## In₂ZnAg (R3̄m)
r2SCAN+D4 results
average DOS within approximately ±0.2 eV of the Fermi level: 0.306 states/eV per atom

## KRuO3 (R-3), +1.5% biaxial strain in the (0001) plane
r²SCAN results
remark: doubtful: the average over energy may be far from the value at the Fermi level itself, and can even change the other way
average DOS within approximately ±0.2 eV of the Fermi level: 0.473 states/eV per atom

## TiCaN₂ (I4₁/amd)
r²SCAN results
average DOS within approximately ±0.2 eV of the Fermi level: 0.028 states/eV per atom

## Y4SeS2 (R-3m)
DFT-LDA results
average DOS within approximately ±0.2 eV of the Fermi level: 0.547 states/eV per atom
GH: 41.78 GPa
Young's modulus (Voigt–Reuss–Hill average): 107.9 GPa
elastic modulus C11: 150.6 GPa
elastic modulus C12: 37.73 GPa
elastic modulus C13: 65.32 GPa

## V₂Lu (P6/mmm)
r²SCAN results
average DOS within approximately ±0.2 eV of the Fermi level: 0.925 states/eV per atom
average vF: 3.016 10⁵ m/s

## CuGePSe (R3m)
SCAN results
average DOS within approximately ±0.2 eV of the Fermi level: 0.132 states/eV per atom

## BiSnInCu₃ (R3), keeping the Au₃InSnBi lattice
DFT-LDA results
remark: doubtful
average DOS within approximately ±0.2 eV of the Fermi level: 0.421 states/eV per atom

## Al₃Nb₂ (Cmcm)
r²SCAN results
average DOS within approximately ±0.2 eV of the Fermi level: 0.550 states/eV per atom